Calculated properties

formula	symmetry	system	functional	remark	result
(110)-oriented tungsten with 3.5 × 10¹⁴ chlorine atoms/cm² added to its bare surface	-	recoil ejection of WCl from the surface, outward normal recoil on the WCl moiety as a whole, bridging ligands shared with neighbours included, surface coordination 10 W-W/2 Cl-W, W 1.91 Å down from the highest atom, 0.85 nm² surface cell, 0 K, 12.74 eV, one trajectory	r2SCAN molecular dynamics	-	magnetic moment within the WCl's atomic spheres (at 16.14 fs) 0.00 μB; magnetic moment within the WCl's atomic spheres (at 33.46 fs) 0.00 μB; magnetic moment within the WCl's atomic spheres (at 52.17 fs) 0.00 μB; magnetic moment within the WCl's atomic spheres (at 71.94 fs) 2.47 μB; magnetic moment within the WCl's atomic spheres (at 94.35 fs) 3.18 μB; magnetic moment within the WCl's atomic spheres (at 124.47 fs) 3.60 μB
surface reaction Ni(CH<sub>2</sub>CHCH<sub>2</sub>)(CH<sub>2</sub>CHCH)_ads → Ni(CH<sub>2</sub>CHCH<sub>2</sub>)_ads + CH<sub>2</sub>CHCH_ads on Ni<sub>2</sub>Al<sub>3</sub>(10-11), Al termination	-	-	harmonic transition-state theory on r2SCAN+rVV10//rev-vdW-DF2	the same calculation in rev-vdW-DF2 missed its lab check on barriers; the saddle has no imaginary mode on a rigid slab; the barrier may be far too high, as the path may not begin at the reactant's lowest pose	log10 of the forward rate constant in s⁻¹ (200 °C) 8.3; log10 of the forward rate constant in s⁻¹ (300 °C) 9.2; log10 of the forward rate constant in s⁻¹ (400 °C) 9.9; log10 of the backward rate constant in s⁻¹ (300 °C, per site at unit coverages) 8.0
3C-silicon carbide	F-43m, cubic	H-P pair (H<sub>i</sub>–P<sub>Si</sub>), 3C polytype, charge 0, C3v symmetry, local vibrational mode: the 2nd highest of 4 found about its light atoms	DFT (r2SCAN)	the defect has a further local mode, which wasn't calculated	share of the mode's kinetic energy (on the defect's H) 0.91; angle of the motion from a ⟨111⟩ direction (for the defect's H) 2 degrees
HCHO* → HCO* + H* on the N-terminated ε-TaN(10-11) surface	-	-	harmonic transition-state theory on optB88-vdW//rev-vdW-DF2	the same calculation in rev-vdW-DF2 missed its lab check on barriers	log10 of the forward rate constant in s⁻¹ (200 °C) 7.3; log10 of the forward rate constant in s⁻¹ (300 °C) 8.3; log10 of the forward rate constant in s⁻¹ (400 °C) 9.0; log10 of the backward rate constant in s⁻¹ (300 °C, per site at unit coverages) 1.5; log10 of the reaction probability per collision from the gas (300 °C) 0.0